DFT results

crystal	symmetry	theory	result
Cs1 La1 Te3 Zn1	Cmcm, no. 63	DFT-r2SCAN	a-axis lattice thermal conductivity at 300 K (r2SCAN, phonon BTE) 1.14 W/(m K); phonon thermal conductivity along b at 300 K from r²SCAN Boltzmann transport calculations 0.28 W/(m K); c-axis lattice thermal conductivity at 300 K from the Boltzmann transport equation with r2SCAN 0.65 W/(m K); phonon MFP at 50% of cumulative κL at 300 K from the Boltzmann transport equation with r2SCAN 9.0 nm; directionally averaged lattice thermal conductivity κl at 300 K for a monoisotopic composition (Peierls–Boltzmann equation, r2SCAN) 0.69 W/(m K); relative weight of four-phonon processes in the scattering of heat-conducting phonons at 300 K (r2SCAN Boltzmann transport) 15.3 %
SrO2	Immm	DD-r²SCANH with spin-orbit coupling	calculated band gap 6.2 eV